compound; functional; result
departure of HCOF from (H3C)3Si-OCHF2; CCSD(T) (PySCF, basis: def2-TZVPD, threshold: 0.0001); E_act 1.548 eV
site-to-site hopping of arsenic along the Si⁰–Si²⁺–O linkage at the SiO2/Si(110) boundary (model A, entry 66, Si–Si bond of 2.34 Å, Si–O–Si bond angle of 151°); HSE06; hopping barrier 1.44 eV